{"formula": "SnPS₃", "sg": "No. 148", "xc": "LDA", "remark": "doubtful", "electron effective mass m* [m_0]": 0.38}
{"formula": "MgY₃Zn₄", "sg": "No. 166", "case": "neutral yttrium-on-zinc antisite defect (14-fold site), 32-atom host supercell", "xc": "LDA", "electronic DOS in a window of about ±0.4 eV centered on the Fermi energy [states/eV per atom]": 0.737}
{"formula": "Ag₂In₂SeTe₃", "sg": "No. 5", "xc": "MS0", "remark": "doubtful: the gap is so narrow that the bands may be inverted", "direction-averaged hole mass mh (harmonic mean) [m_0]": 0.084}
{"formula": "epsilon-MoO₃", "case": "iron at the molybdenum position, sublattice concentration 1/8", "xc": "rVV10", "total magnetization of the cell [Bohr magnetons]": 4, "largest atomic spin magnetic moment [Bohr magnetons]": 3.655}